Simulation summary

- InGaZnO4 [#10], nitrogen–vacancy complex (N_O–V_O), with its cations ordered, on the O site with 2 Ga + 2 Zn neighbours at a mean 1.99 Å and the O site with 2 Ga + 2 Zn neighbours at a mean 1.99 Å, net spin 1 μB at charge +2 and 0 μB at charge +1, in a metastable form at charge +2: HISS (remark: the pair isn't bound at some charges; such values missed their lab check) ΔE_rel at q = +2, initial geometry q = +1 1.08 eV, Huang–Rhys factor on the q = +2 potential energy surface, starting from the q = +1 structure 35, effective phonon energy ħΩ in charge state +2, along the +2/+1 configuration coordinate 26 meV, ΔE_rel at q = +1, initial geometry q = +2 1.31 eV, Huang–Rhys factor on the q = +1 potential energy surface, starting from the q = +2 structure 35, effective phonon energy ħΩ in charge state +1, along the +2/+1 configuration coordinate 34 meV
- α-cristobalite SiO2(101) with 4.9 single silanols per nm², band of the Si-O stretch of OH bonded to Si (mixed with the motion of the slab's own bonds; the lower in wavenumber of 2 such; one mode per cell) at the reacting site after the step O-H* + Mo(NtBu)2(NMe2)2 → O-Mo(NtBu)2(NMe2)* + HNMe2, 1.6 nm² cell: DFT (PBEsol) (remark: such values missed their lab check in r2SCAN+rVV10; the product may have lower forms) harmonic wavenumber 887 cm-1